With OFR2, we obtain for CaSe2O5 (C2/c) a calculated smallest direct gap of 3.506 eV.
With LDA, we obtain for monoclinic MgAgScSe3 (#8) (in the unit cell of MgAgGaSe3) a calculated smallest direct gap of 1.654 eV.